{"formula": "rhombohedral LaAlO3", "sg": "R-3c", "case": "N migration by the vacancy mechanism, path: the lowest for long-range travel, on O's site, paired with a vacancy of O, charge +1", "xc": "HSE06", "remark": "an unconfirmed saddle; not checked against measurements", "barrier height for migration [eV]": 1.29}
{"formula": "Al adatom on fcc Al(311)", "case": "ideal cut", "xc": "PBEsol", "remark": "the same calculation in r2SCAN missed its lab check; no saddle was resolved above the path's highest minimum; the saddle point is unconfirmed", "migration energy along [0-11] [eV]": 0.31, "E_act for diffusion along [0-11] (formation energy + hopping barrier) [eV]": 0.55}
{"formula": "ScAl", "sg": "Pm-3m", "case": "Sc vacancy", "xc": "RPBE", "remark": "the same calculation in r2SCAN missed its lab check on diffusion in compounds", "barrier height for migration [eV]": 1.32, "activation energy for diffusion (formation + migration), stoichiometric crystal at 300 °C [eV]": 1.95}
{"formula": "WC", "sg": "P-6m2", "case": "diffusion of interstitial Li", "xc": "r2SCAN", "remark": "not checked against measurements", "barrier to migration parallel to the (001) plane [eV]": 5.45, "upper bound on the migration barrier for three-dimensional diffusion [eV]": 5.64, "highest saddle-point energy along the Li diffusion path relative to bulk Li [eV]": 7.99}